Computed values

crystal; system; functional; remark; adsorption energy difference from the bare surface (positive if weaker) [eV]
RhF6 on Zn/Rh(111) at an Zn precoverage of 15.9 atoms/nm²; slab area 1.01 × 10⁻¹⁴ cm² per cell; optB88-vdW//rev-vdW-DF2; "the same calculation in rev-vdW-DF2 missed its lab check on clean surfaces; it may split as it lands; it binds differently on the clean surface"; -1.20